First-principles data

Ga2GeS [I-42d]
functional: optB88-vdW
calculated bandgap: 0.21 eV

ordered Sn0.25Ge0.25Si0.5O2 [P-4], neutral vacancy on the Sn sublattice, supercell size: 48 atoms, reference: pure elements
functional: r2SCAN+D3(BJ)-ATM
remark: doubtful: it includes the strain energy of another functional's geometry
formation energy: 9.67 eV

Ge2PtTi6 [P-62m], (10-10)-oriented surface, t_film = 12.4 Å
functional: HSE06
remark: doubtful: it includes the strain energy of another functional's geometry
surface energy: 2.31 J/m2

BaSrAgSbO6 [I-4]
functional: r2SCAN
cell volume per atom: 14.0 Å3/atom